Calculated properties

With r²SCAN with HSE06 band edges, we obtain for Gd on In's site in InAl3As4 (P-43m) (an ordered alloy, with the pure elements as reservoirs) (remark: the guest's 4f shell is frozen; not checked against measurements) a formation energy with Fermi level in mid gap of -0.71 eV and a most stable charge with Fermi level in mid gap of 0.00 e.

Calculations on RuCp2 adsorbed on bare GaSb(110) (coverage 0.63 per nm², intact) with r²SCAN+rVV10 yield a shortest nonbonded distance from adsorbate C to surface Ga of 2.75 Å, a largest change in Ru-C bond length on adsorption of -0.014 Å and a largest change in C-C bond length on adsorption of 0.011 Å.

Calculations on Li at the Ti position in hexagonal Ti3SiC2 (P63/mmc, #194) (energetically preferred site among the inequivalent ones) with optB86b-vdW on r²SCAN geometries (remark: not checked against measurements) yield a solution energy (against bulk Li and bulk Ti) of 3.03 eV.

Calculations on a Ga atom (neighbours O at 1.86, 1.88, 1.94 and 2.17 Å; H at 1.64 Å; nearest metal Ga at 3.00 Å; 1.64 Å from the defect) at an O vacancy holding one H (charge -1; as H on metal; the missing O was bonded to 1 In and 2 Ga; nearest metals In at 1.8 Å, Ga at 1.8 Å, Ga at 2.4 Å, Ga at 3.2 Å and Ga at 3.3 Å) in amorphous In-Ga-Zn oxide (In:Ga:Zn = 1:4:1) with LAK ΔSCF on r²SCAN geometries (remark: not checked against measurements; a learned potential made the glass; metals trap two of the electrons, and in HSE06 such forms are almost never as stable as charge +1; without the cell's charged background, about 0.2 eV higher per unit of positive charge) yield a core-level Ga 2p binding-energy shift (relative to its element's mean in the defect-free film) of -0.50 eV.

With RPBE//rev-vdW-DF2, we obtain for Si3H8* + I* → SiH3SiH2SiH2* + HI* on Si-terminated tetragonal MoSi2(112) at a precoverage of 5.6 I/nm² (lateral cell area: 1.24 nm²) (remark: the barrier may be far too high, as the path may not begin at the reactant's lowest pose; the surface itself rearranges; the layer rearranges into a higher form than its reference, and a lower one may exist; the search may have missed a lower arrangement of the layer) an energy of the transition state less that on the clean surface, both relative to the gas of 2.39 eV.

Calculations on Bi on Pb's site in rock-salt PbSe (Fm-3m) (with the pure elements as reservoirs) with r²SCAN+rVV10 with HSE06 band edges (remark: not checked against measurements) yield a formation energy with Fermi level in mid gap of 0.59 eV and a most stable charge with Fermi level in mid gap of 1 e.

With B3LYP-D4/C-PCM, we obtain for the Ga(OH)2(H2O)-PH2 GaP cluster at the second transition state of aqueous H2O2 oxidation of its Ga-P bond (6 further explicit waters, etchant at 1 mol/L, multistep oxidation; at this point: H transfer) a Ga-P distance (bond to the leaving group) of 2.362 Å and a magnitude of the imaginary frequency of 1090 cm-1.

With DFT-r2SCAN, we obtain for the Ti-F pair (Ti_Hf–F_O) in m-HfO2 (O site surrounded by 3 Hf atoms averaging 2.08 Å away, m_tot(q = +1) = 0 μB, m_tot(q = 0) = 1 μB, q = 0 not in its ground-state configuration) (remark: the host also self-traps holes; such energies were too low in their lab check) a vertical emission energy if radiative (hole capture at charge 0) of 1.98 eV and a vertical photoionization energy (hole release from charge +1) of 3.90 eV.

Calculations on Ge/Sn-codoped ZrO2 in the antipolar Pbca phase, 3.12 cation% Ge and 3.12 cation% Sn (σ = 0, single SQS configuration, Zr30GeSnO64) with DFT-PBEsol (remark: not checked against measurements) yield an energy relative to the polar Pca21 phase of 3.1 meV per formula unit.

With harmonic transition-state theory on r²SCAN+rVV10//rev-vdW-DF2, we obtain for the formation of CH3* and an adsorbed silicon atom from SiCH3* on silicon/titanium-terminated Ti5Si3(0001) (remark: the same calculation in rev-vdW-DF2 missed its lab check on barriers; run without spin, with rev-vdW-DF2's change with spin added; the program warned about an electronic state; the barrier may be too low, as DFT didn't follow the whole path) a log10 of the forward rate constant in s⁻¹ (200 °C) of 1.5, a log10 of the forward rate constant in s⁻¹ (300 °C) of 3.6, a log10 of the forward rate constant in s⁻¹ (400 °C) of 5.1 and a log10 of the backward rate constant in s⁻¹ (300 °C, per site at unit coverages) of -1.3.

Calculations on the reaction Nb-O + CH3OH → Nb-OCH3 + H-O of one molecule with one Nb-O bond in amorphous Nb2O5 (at one 2.05 Å bond picked for a low transition state, with the attacked Nb bonded to 6 O, and the leaving O to 2 Nb at an angle of 135° to the bond) with PBE0-D3(BJ) on r²SCAN+rVV10 geometries (remark: a learned potential made the glass; the attacked bond doesn't fully break) yield a theoretical gap of the cell at Γ (at the transition state) of 4.82 eV and a theoretical gap of the cell at Γ (in the product) of 4.58 eV.

Calculations on an ordered monolayer of the thiol C11H25NS (R-SH → RS* + ½ H2, R = 11-aminoundecyl) on clean cobalt (0001) surface (coverage 4.76 molecules nm⁻², 1 per surface cell) with optB88-vdW on rev-vdW-DF2 geometries (remark: not checked against measurements) yield a reaction energy per molecule (from the uncoated surface and the gas, negative if favourable) of -3.01 eV.

Calculations on the reactant complex of the gas-phase protolysis RuCl2(CO)3 + CH3OH → Ru(CH3O)Cl(CO)3 + HCl (singlet) with PBE0-D3(BJ)//ωB97X-D3(BJ) (remark: not checked against measurements) yield an enthalpy at 298 K relative to the separated reactants of -112.7 kJ/mol.

Calculations on the Mo(110)/double-layer graphene coincidence interface containing Sn (one solute per 1.12 nm² of interface, 16:22 surface-cell match, rotation angle 6.2°, graphene under -0.1% and -2.6% in-plane strain) with rev-vdW-DF2 (remark: the same calculation in r2SCAN missed its lab check; an idealized interface, with no sites tried inside the graphene) yield a Rice-Wang change in the work of separation per solute atom (negative if embrittling) (solute on the Mo fracture surface) of -0.86 eV.

With HSE06 ΔSCF, we obtain for an O atom (bonded to 1 H at 0.97 Å and 2 Al at 1.81 to 2.01 Å; bonded to the added H; 2.9 Å into the amorphous Al2O3 from the interface at the Ga face (0001) of GaN) at interstitial H (charge +1; 2.6 Å into the amorphous Al2O3 from the interface at the Ga face (0001) of GaN) in a stack of Al2O3 on (0001) GaN (remark: atoms' shifts narrowly missed their lab check; one small model of the interface; the glass has partly ordered) a core-level O 1s binding-energy shift (relative to the mean line inside the amorphous Al2O3 without the defect) of 1.95 eV.

Calculations on the elementary step (CH3)3CNH2* → (CH3)3CNH* + H* on (CH3)3CN-covered Mo(110) with 2.9 preadsorbed (CH3)3CN per nm² (lateral cell area: 1.75 nm²) with rev-vdW-DF2 yield a N-H distance in the transition state (breaking bond) of 1.44 Å, a magnitude of the transition state's imaginary frequency (rigid slab) of 1329 cm-1, a net Bader charge on the adsorbate in the transition state of -0.45 e and a zero-point correction to the forward barrier of -0.22 eV.

Calculations on Si migration in bulk Ir with DFT-r2SCAN (remark: this method missed its lab check) yield an activation energy including any defect formation of 3.21 eV.

With DFT-PBEsol, we obtain for Ge diffusion along the (10-12)[1-210] symmetric tilt grain boundary in hcp Ru (remark: the same calculation in r2SCAN missed its lab check) a migration barrier of the pair of substitutional Ge and a vacancy on Ru sites (along [1-210]) of 2.34 eV, a migration barrier of the pair of substitutional Ge and a vacancy on Ru sites (along [10-1-1]) of 2.85 eV and a migration barrier of the Ge interstitial or interstitialcy (along [1-210]) of 0.93 eV.

Calculations on Ge on Ga's site next to interstitial O in beta-Ga2O3 (C2/m) (charge 0, spin 1/2, on the Ga site with 4 O at a mean 1.84 Å, about C1 symmetry, nucleus: Ga with 6 O at 1.94 to 2.10 Å, 2.9 Å from the atom with the most spin) with DFT-HSE06 (remark: this charge is never the stable one; the isotropic part lacks core polarization) yield an isotropic ⁶⁹Ga hyperfine coupling a of -24.9 MHz and an axial ⁶⁹Ga hyperfine coupling b (A∥ = a + 2b) of -0.52 MHz.

With r²SCAN-D4//ωB97X-D3(BJ), we obtain for gaseous Fe(CO)3(PF3) (name: tricarbonyl(trifluorophosphine)iron) (remark: not checked against measurements; the double hybrid and the other functionals disagree; a ground state's spin is unsure) a vertical electron affinity of 1.87 eV.

With DFT-r2SCAN, we obtain for S substituting for Cu at the coincidence interface of Al-terminated θ-CuAl2(001) with Ta-terminated WC-type TaN(0001) (most stable site, one solute atom per 1.08 nm², matched at 3:15 surface cells, rotated by 15°, TaN strained by 0.1% and -3.7%) (remark: an idealized interface, with no sites tried inside the TaN) a shortest S-Cu distance from the solute of 2.20 Å, a shortest S-Al distance from the solute of 2.26 Å, a Bader charge of the S solute of -1.70 e and a Voronoi volume of the S solute of 16.8 Å³.

Calculations on the reaction Ga(CH3)3(g) → Ga(CH3)2* + CH3* (dissociative adsorption; Ga(CH3)2 goes to the Sb atom and CH3 to the In atom) at two bonded surface atoms (bare In and bare Sb) on clean InSb(110) surface (lateral cell area of 1.80 nm²) with transition-state theory on HSE06-D3(BJ)//r²SCAN+rVV10 (remark: r2SCAN+rVV10 missed its lab check on barriers) yield a log10 of the rate of crossing the barrier in s⁻¹ (from the gas at 1 Torr, per free site, 300 °C) of 3.7, a log10 of the rate of crossing the barrier in s⁻¹ (from the gas at 1 Torr, per free site, 400 °C) of 3.1, a log10 of the rate of crossing the barrier in s⁻¹ (from the gas at 1 Torr, per free site, 500 °C) of 2.7, a log10 of the rate constant of crossing the barrier in s⁻¹ (from the adsorbed state, 300 °C) of 9.7, a log10 of the rate constant of crossing the barrier in s⁻¹ (from the adsorbed state, 400 °C) of 10.1 and a log10 of the rate constant of crossing the barrier in s⁻¹ (from the adsorbed state, 500 °C) of 10.3.

Calculations on the aqueous cleavage of the Si-C bond of SiF3-CH2NH2 (a cluster model of a low-k film, as made or after a plasma) by acid hydrolysis with H3O⁺ (3 additional explicit water molecules, 1 M etchant, associative pathway, not the lowest path found) with DLPNO-CCSD(T)/CBS//B3LYP-D4 plus ωB97M-V/SMD solvation (remark: this method missed its lab check) yield a Gibbs energy barrier at 25 °C (largest rise from the reactants or any minimum reached first) of 136.9 kJ/mol.

Calculations on an O vacancy with added F near the interface of amorphous HfO2 on amorphous SiO2 (2.7 Å into the amorphous HfO2 from interface 1) with DFT-HSE06 (remark: one site in one model) yield a net spin moment (charge state +1) of 0.00 μB, a length of the F atom's shortest bond, to Hf (charge state +1) of 2.173 Å and an intrinsic atomic orbital (IAO) charge of the F atom (charge state +1) of -0.50 e.

Calculations on SiH3SiH2SiH2 adsorbed on Si-terminated NiSi2(111) precovered with 15.6 Ni per nm² (1.15 nm² cell) with rev-vdW-DF2 (remark: an adsorbate has partly split; an adsorbed state may be short-lived) yield a shortest bond from adsorbate Si to surface Ni of 2.27 Å, a shortest bond from adsorbate H to surface Ni of 1.57 Å, a shortest bond from adsorbate Si to surface Si of 2.66 Å, a longest Si-H bond length within the adsorbate of 1.71 Å and a longest Si-Si bond length within the adsorbate of 2.84 Å.

With r²SCAN ΔSCF on r²SCAN+rVV10 geometries, we obtain for an N atom (in H3N2; bonded to H and N, and to 2 W of the surface) of the adsorbed product of the step N2H4 → NHNH2* + H* (N2H4 dissociates at a bond to H) on bare W(110) surface (at a coverage of 0.88/nm²) (remark: its lab check passed, but had no case like this; the product may have lower forms) a core-level N 1s binding energy (from the Fermi level, calibrated to one measured line) of 399.52 eV.

With DD-RSH-CAM, we obtain for Ca at the Al position in luzonite AlGa3As4 (ordered alloy) a distance from the Ca atom to its nearest neighbour, As (charge 0) of 2.75 Å, a displacement of the Ca atom from the lattice site (charge 0) of 0.41 Å, a distance from the Ca atom to its nearest neighbour, As (charge -1) of 2.72 Å and a displacement of the Ca atom from the lattice site (charge -1) of 0.04 Å.

With DFT-r2SCAN, we obtain for monoclinic P21/c ZrO2 with 18.8% cation-site Pr doping and 4.69% of O sites vacant for charge compensation (σ = 0, single SQS configuration, Zr26Pr6O61) (remark: not checked against measurements) a shortest edge of the pseudocubic cell of 5.245 Å, a middle edge of the pseudocubic cell of 5.293 Å and a longest edge of the pseudocubic cell of 5.380 Å.

Calculations on an In atom (neighbours O at 2.16, 2.20, 2.21, 2.21, 2.24 and 2.34 Å; nearest metal Ga at 3.05 Å; 6.21 Å from the defect) at an O vacancy holding one H (charge 0; as H on metal; the missing O was bonded to 1 In and 2 Ga; nearest metals In at 2.1 Å, Ga at 2.1 Å, Ga at 2.2 Å, Ga at 3.1 Å and In at 3.4 Å) in amorphous In-Ga oxide (In:Ga = 1:1) with HSE06 on r²SCAN geometries (remark: not checked against measurements; a learned potential made the glass; this method's Ga and In couplings were 30 to 70% too small in two measured radicals; the isotropic part lacks core polarization; this form is never the stable one in HSE06) yield an isotropic ¹¹⁵In hyperfine coupling of 110 MHz, a principal ¹¹⁵In hyperfine value (smallest in size) of 108 MHz, a principal ¹¹⁵In hyperfine value (middle in size) of 108 MHz and a principal ¹¹⁵In hyperfine value (largest in size) of 115 MHz.

With ωB97M-V/SMD//B3LYP-D4, we obtain for the intermediate in the aqueous cleavage of the Ti-N bond of Ti(OOH)(OH)2-NHTi(OH)3 (a cluster model of titanium nitride in peroxide) by HF with H3O⁺ (3 further explicit waters, etchant at 1 mol/L, its parts already together, a path on which the metal first binds the new group; at this point: with the bond whole and a new group other than water on the metal) a Ti-N Wiberg bond order (bond to the leaving group) of 0.47.

With r²SCAN+rVV10, we obtain for tetragonal (P42/nmc) Hf0.75Zr0.25O2 with Ga on 12.5% of the cation sites and compensating vacancies on 3.12% of the O sites (stress-free, one quasi-random Hf21Zr7Ga4O62 cell) (remark: the tetragonal cell is distorted, and is tetragonal only on average) an effective coordination number of O of 3.2 and a mean bond length of O of 2.103 Å.

With rev-vdW-DF2 with HSE06 band edges, we obtain for Ta at the Mg position in cubic Zn7MgSe8 (F-43m, #216) (ordered structure, atoms exchanged with the bulk elements) (remark: not checked against measurements) a formation energy with Fermi level in mid gap of 3.57 eV and a most stable charge with Fermi level in mid gap of 1 e.